{"compound": "MoTi2HfN4", "space_group": "P3m1, #156", "system": "P = 6 GPa", "method": "LDA (VWN)", "density of states within about 0.2 eV of the Fermi level [states/eV per atom]": 0.570}
{"compound": "Cd2SSe", "space_group": "P4/mmm, #123", "system": "+2% equibiaxial strain in (001), other strain components zero", "method": "PBEsol", "remark": "doubtful", "density of states within about 0.2 eV of the Fermi level [states/eV per atom]": 0.121}